| Compound | Symmetry | Functional | Remark | Result |
|---|---|---|---|---|
| orthorhombic CaAlGaSe4 | Ama2 | DFT-PBEsol | doubtful | hole eff. mass (directional harmonic avg.) 0.578 mₑ |
| orthorhombic BeZnTe2 | Pmc21 | LMBJ | - | hole eff. mass (directional harmonic avg.) 0.422 mₑ |
| monoclinic PbMnBr2I2 | C2/m | rVV10 | doubtful | hole eff. mass (directional harmonic avg.) 0.580 mₑ |
| monoclinic AgInGa4TeS3Se4 | Cm | DFT-PBEsol | - | hole eff. mass (directional harmonic avg.) 0.795 mₑ; VRH shear modulus G 17.80 GPa; VRH-averaged elastic modulus E 46.36 GPa; highest Gamma-point phonon wavenumber of the calculated cell 322.1 1/cm; excess enthalpy over a mechanical mixture of P-42m AgInGa4S4Se4 and P-42m AgInGa4Te4Se4 -0.463 meV/atom; Hill-averaged Poisson ratio 0.302 |
| MgCdHgSe3 | P-4m2 | DFT-r2SCAN | - | hole eff. mass (directional harmonic avg.) 0.290 mₑ |
| Cd4SSeTe2 | Amm2 | SCAN | - | hole eff. mass (directional harmonic avg.) 0.199 mₑ |
| HgZn2SSe2 | Cm | DFT-PBEsol | - | hole eff. mass (directional harmonic avg.) 0.142 mₑ; VRH shear modulus G 24.27 GPa; VRH-averaged elastic modulus E 64.58 GPa; Hill-averaged Poisson ratio 0.331; polycrystalline longitudinal elastic wave velocity vl 3.919 km s⁻¹ |
| Tl2ZrCl4IBr | Cm | WC | doubtful | hole eff. mass (directional harmonic avg.) 1.268 mₑ |